First-principles data

formula  space group  system  theory  remark  result
ZrP2O6F2  P-3m1  sheet, 2 layers  r²SCAN  -  VBM depth below vacuum 8.33 eV
Ag2S3  Fdd2  (100) surface, 12.0 Å film  PBEsol  -  electron affinity 4.50 eV
Sr3IrO6 (strontium iridium oxide)  P21/c  substitutional yttrium impurity at the strontium site (8-fold site), 1 in every 12 substituted  r²SCAN+D3(BJ)-ATM  not the ground state  net spin magnetization integrated over the cell 11 Bohr magnetons; maximum atom-resolved spin moment 1.317 Bohr magnetons
RbI3 (rubidium iodide)  Pnma  substitutional sodium impurity at the rubidium site, 1 in every 8 substituted  evGW@r²SCAN  -  computed maximum gap around the Fermi energy 4.283 eV; computed HOMO-LUMO gap 4.283 eV
Sc6Al2O  Fm-3m  -  r²SCAN  -  E_f -0.98 eV atom⁻¹
YInSe3 (yttrium indium selenide)  P21/m  (010) face, film 6.2 angstroms in thickness  PBEsol  -  VBM depth below vacuum 5.07 eV
ordered Ta0.5Nb0.5VO5  P1  neutral vacant oxygen site (site 8 of 10), 28-atom supercell, elemental reference states  TM  doubtful: it includes the strain energy of another functional's geometry  E_f 2.02 eV
MnCoGe  Pnma  (001) surface, 3.5 Å film  r²SCAN  -  computed E_gap 0.00 eV
ordered Cd0.75Zn0.25Se0.75Te0.25  R3m  substitutional chlorine impurity at the tellurium site, 1 in every 4 substituted  PBEsol  -  energy of substitution -0.07 eV
Y3AlC3 (yttrium aluminum carbide)  Pmma  substitutional cadmium impurity at the aluminum site, 1 in every 4 substituted  MACE-MPA-0 (machine-learned potential)  -  energy of substitution 0.62 eV
intermetallic Ti5In3  Cmmm  -  HSE12s  -  N(E) within ~0.4 eV of E_F 0.768 states/eV per atom
intermetallic Ti2Ni2Zn3  R-3m  -  MACE-MPA-0 (machine-learned potential)  without LO-TO splitting  ω_max(Γ) 243 cm^-1
intermetallic RuNiCu2  R3m  -  PBEsol  -  volume 11.8 Å³ per atom
K2N2O5  P1  substitutional selenium impurity at the oxygen site (site 2 of 5), 1 in every 20 substituted  SevenNet-l3i5 (machine-learned potential)  -  energy of substitution 2.53 eV
In5Al3As2Sb6  Pm  Se substituting for Sb (site 1 of 6), 1 in 12  r²SCAN  doubtful  energy of substitution -0.22 eV
TaMoCN  P-3m1  substitutional phosphorus impurity at the carbon site, 1 in every 8 substituted  r²SCAN  -  energy of substitution 0.22 eV
ZrAuGe2 (zirconium gold germanide)  P4/nmm  substitutional silicon impurity at the germanium site (next to 4 Ge and 4 Zr), 1 in every 16 substituted  HSE06  -  N(E) within ~0.4 eV of E_F 0.362 states/eV per atom
intermetallic PtPd4Ni4  I4/mmm  (110) face, film 11.3 angstroms in thickness  HSE06  doubtful: the cells may be in different spin or electronic states, so their differences needn't come from the stated change  magnetization M 0.64 μB/atom
Hf2Nb2Ta3TiC8  P1  -  MACE-MPA-0 (machine-learned potential)  -  aggregate shear-wave velocity V_S 4.379 km s⁻¹; Debye temperature from elastic constants 641.3 K
Hf4AuC2P  P-6m2  -  PET-OMAD-S (machine-learned potential)  -  volume 15.4 Å³ per atom
L10 NbIr  -  substitutional palladium impurity at the iridium site, 1 in every 16 substituted  r²SCAN  -  energy of substitution 0.43 eV
Mo3P  C2  S substituting for P, 1 in 8  BEEF-vdW  doubtful: it includes the strain energy of another functional's geometry  energy of substitution 1.10 eV
LiH2AsOF6  Imma  neutral vacant hydrogen site, 44-atom supercell, elemental reference states  PBEsol  -  E_f 3.63 eV
GeSi3C3Sn  C2  substitutional phosphorus impurity at the carbon site (site 4 of 4), 1 in every 12 substituted  HSE06  -  computed maximum gap around the Fermi energy 0.822 eV; computed HOMO-LUMO gap 0.000 eV